First-principles data

formula; symmetry; system; method; substitution energy [eV]
CuS (copper monosulfide); P4_2/mmc; silver dopant on a copper site, 1-in-16 replacement; SevenNet-0 (machine-learned potential); 0.32
Na3BiO4; P2/c; Sn substituting for Bi, 1 in 4; r2SCAN meta-GGA; -0.93